First-principles data

Task: estimate the RPBE on rescaled r2SCAN geometries result for O migration by the interstitial mechanism in W (space group Pm-3n) (remark: the same calculation in r2SCAN missed its lab check on diffusivities).
Answer: 3D migration energy barrier Em without zero-point correction 1.10 eV and energy barrier to diffusion in 3D with zero-point vibrational energy from r2SCAN 1.08 eV

Q: What does r2SCAN with semicore states give for an O atom (bonded to 2 In and 2 Zn at 2.01 to 2.28 Å) in amorphous In-Ga-Zn oxide (In:Ga:Zn = 3:1:2) (defect-free, quenched sample 7) (remark: such values missed their lab check; a learned potential made the glass)?
A: The nuclear quadrupole coupling constant C_Q of ¹⁷O is -1.51 MHz.

Q: What does r2SCAN-D4//PBE0-D3(BJ) give for the gas-phase reaction Pb(OH) → Pb + OH (remark: not checked against measurements; spin-orbit coupling is treated only roughly)?
A: The BDE_298 is 268.4 kJ mol⁻¹.

Task: estimate the PBE0-D3(BJ)/SMD//B3LYP-D4 with no outer waters and a literature proton hydration energy result for the aqueous equilibrium [Pd(NH2OH)(H2O)3]²⁺ ⇌ [Pd(NH2OH)(OH)(H2O)2]⁺ + H⁺ (ligand, in any protonation state: hydroxylamine) (remark: the same calculation in ωB97M-V/SMD missed its lab check; the method's mean absolute error on like measurements is 4.1 log units).
Answer: dissociation constant (pKa, 25 °C) -1.0

Q: What does RPBE//rev-vdW-DF2 give for SiHCl* dissociation to SiH* + Cl* at the (0001) surface of ruthenium (remark: not checked against measurements)?
A: The ΔE of reaction with adsorbates at infinite separation is -0.15 eV.

Task: estimate the ωB97M-V with measured sublimation enthalpies result for the reaction Mo(CH2CHCHCH2)3(g) + 12 H2O(g) → Mo(s) + 12 CO(g) + 21 H2(g) (remark: this method missed its lab check).
Answer: enthalpy of reaction at 298 K 12.59 eV

Q: What does r2SCAN+rVV10 give for the reaction Cl(g) → Cl(surface) on initially bare Al(110), after adsorbing 17.8 Cl per nm² (0.90 nm² cell) (remark: this method missed its lab check; a rebuilt layer, which a real surface needn't reach)?
A: The mean energy change of the reaction on going from zero to this coverage is -3.67 eV.

Q: What does r2SCAN+rVV10 give for a 2-atom Mo cluster on α-cristobalite SiO2(101) with 2.4 OSiMe3 and 2.4 OH per nm² (lowest flat-lying form) (remark: an atom lies within the surface)?
A: The d_min(Mo-Mo) in the cluster is 2.02 Å, the minimum distance to surface O atoms is 2.51 Å, the qB(cluster) is 0.22 e, the ms of the cluster (Hirshfeld, net) is 0.1 μB and the cluster–support adhesion energy, E_adh (gas-phase cluster fixed in the adsorbed geometry as reference, positive for binding) is 0.81 eV.